{"formula": "Hf2S5Se3Ta2", "sg": "#156", "case": "at p = 6 GPa", "xc": "r2SCAN-L", "N(E) within ~0.4 eV of EF [states/eV per atom]": 0.329}
{"formula": "lanthanum cobalt germanide LaCoGe", "sg": "#129", "case": "ferromagnetic (100) planes stacked antiferromagnetically", "xc": "DFT (r2SCAN)", "N(E) within ~0.4 eV of EF [states/eV per atom]": 0.726, "largest on-site spin moment [μ_B]": 1.457}
{"formula": "W3RuS4", "sg": "P-1", "xc": "DFT (r2SCAN)", "N(E) within ~0.4 eV of EF [states/eV per atom]": 0.430}
{"formula": "Cr4P7Sb", "sg": "#1", "xc": "hybrid DFT (HSE06)", "N(E) within ~0.4 eV of EF [states/eV per atom]": 0.199}
{"formula": "HfZrCu2Ga2", "sg": "P-6m2", "case": "-1% uniaxial strain along [0001]", "xc": "BEEF-vdW", "N(E) within ~0.4 eV of EF [states/eV per atom]": 0.683, "strain energy Es [meV atom⁻¹]": 0.355, "uniaxial stress (tension positive) [GPa]": -0.860}
{"formula": "intermetallic Au8Ag2InGa", "sg": "#10", "xc": "DFT (r2SCAN)", "N(E) within ~0.4 eV of EF [states/eV per atom]": 0.281}
{"formula": "tungsten(IV) selenide", "sg": "#205", "case": "at p = 8 GPa", "xc": "r2SCAN+rVV10", "N(E) within ~0.4 eV of EF [states/eV per atom]": 1.050, "enthalpy relative to the P-6m2 phase [meV atom⁻¹]": 561.5}
{"formula": "intermetallic HfScZn4", "sg": "#186", "xc": "hybrid DFT (HSE06)", "N(E) within ~0.4 eV of EF [states/eV per atom]": 0.667}